SiH2(NEt2)2 adsorbed on bare MgO(100), molecular adsorption, coverage 0.57 nm⁻²
functional: r2SCAN+rVV10
remark: not checked against measurements
adsorption energy E_ads (negative = exothermic): -1.89 eV

Si, substitutional Tc impurity (Tc_Si), minimum-energy configuration at every charge state
functional: HSE06 hybrid DFT
remark: a charge isn't stable at this strain
formation energy relative to the unstrained crystal at -2% biaxial strain in the (001) plane, most stable orientation, defect charge +1, Fermi energy at the valence band edge: 114 meV
formation energy relative to the unstrained crystal at +2% biaxial strain in the (001) plane, most stable orientation, defect charge +1, Fermi energy at the valence band edge: 100 meV
change in defect formation energy at -1% strain under uniaxial stress along [110] for charge state +1, most favorable orientation, Fermi level at the VBM: 80 meV
change in defect formation energy at +1% strain under uniaxial stress along [110] for charge state +1, most favorable orientation, Fermi level at the VBM: 25 meV

AlN, Cd on the Al site (Cd_Al), spin-polarized, total moment 2 μB at charge state +1 and 1 μB at charge state 0
functional: HISS
configuration-coordinate difference ΔQ between the q = +1 and q = 0 equilibrium geometries: 1.34 amu^½ Å
maximum atomic displacement between charge states +1 and 0: 0.10 Å

polar Pca2₁ phase of ZrO2 with 18.8 cat.% Ce, zero pressure, single Zr26Ce6O64 SQS realization, uniform (no nucleation or domain walls) switching through the tetragonal phase
functional: DFT-LDA
remark: the same calculation in r2SCAN+rVV10 missed its lab check; real films switch at far lower fields
intrinsic coercive field for forward switching, from the steepest slope of the energy path: 8.0 MV/cm
intrinsic coercive field from the maximum slope of the switching path, backward: 8.3 MV/cm

OH-terminated amorphous Ta2O5 (4.7 OH nm⁻²), reaction HfI4 → HfI3* + I*, A = 1.27 nm² per cell
functional: rev-vdW-DF2//r2SCAN+rVV10
remark: not checked against measurements; one patch of a glass that a learned potential made; the slab has a lower form
E(adsorbed products) − E(separated reactants), with the surface annealed: -1.70 eV

Zn/Ti co-substituted wurtzite AlN with cation-site fractions of 16.7% Zn and 16.7% Ti, (0001) film, +1% epitaxial strain, one Al32Zn8Ti8N48 SQS supercell
functional: DFT (PBEsol)
remark: the same calculation in r2SCAN+rVV10 missed its lab check
piezoelectric coupling coefficient kt^2: 11.9 %

rock salt GaN, fully relaxed cell
functional: r2SCAN meta-GGA
remark: the same calculation in r2SCAN+rVV10 missed its lab check
energy relative to the wurtzite-type (B4) structure: 947.1 meV per formula unit

single gas-phase pair of neutral Zn and Bi atoms, lowest-energy state found, μ > 0 for Bi(δ+) polarity
functional: scalar-relativistic r2SCAN
net electric dipole at a pair distance of 1.4 Å: -0.17 D
net electric dipole at a pair distance of 1.5 Å: -0.49 D
net electric dipole at a pair distance of 1.6 Å: -0.78 D
net electric dipole at a pair distance of 1.8 Å: -1.27 D
net electric dipole at a pair distance of 2 Å: -1.66 D
net electric dipole at a pair distance of 2.2 Å: -1.96 D

Ca/Si co-substituted wurtzite GaN with cation-site fractions of 25% Ca and 25% Si, zero external stress, single Ga24Ca12Si12N48 SQS cell, concerted ferroelectric switching via layered hexagonal geometry
functional: r2SCAN+rVV10
remark: not checked against measurements
energy barrier for polarization reversal: 360.1 meV per formula unit
energy of the switched state relative to the initial state, with the dopant sites unchanged: 4.6 meV per formula unit
spontaneous polarization Ps (half the switched charge along c): 121.0 μC/cm2

one Na atom on free-standing pristine monolayer 1H-WSe2
functional: RPBE on r2SCAN+rVV10 geometries
remark: the same calculation in r2SCAN+rVV10 missed its lab check
E_ads at the most favorable site, referenced to the isolated atom, positive for binding: 0.17 eV
ΔETS for atom permeation, referenced to the gas-phase atom: 6.03 eV

monoclinic HfO2 (P21/c, monoclinic), Cu in an interstitial position (Cu_i), charge +3, atom: Hf with 7 O at 2.03 to 2.21 Å and 1 Cu at 2.58 Å, 2.6 Å from the defect
functional: r2SCAN ΔSCF
remark: such values missed their lab check, which had only other elements; the frozen core may make Hf's shifts 10 to 20% too large
Hf 4f core-level binding energy shift from the defect-free crystal: 0.70 eV
Hf 4f initial-state CLS vs. defect-free bulk: 0.74 eV
final-state term of the Hf 4f CLS (referenced to the defect-free bulk): -0.04 eV

bare Ru(0001), reaction phenol → C6H5O* + H* (by C-H scission), 1.01 nm² cell
functional: RPBE//r2SCAN+rVV10
remark: not checked against measurements
reaction energy from the separated reactants to the adsorbed products: -0.15 eV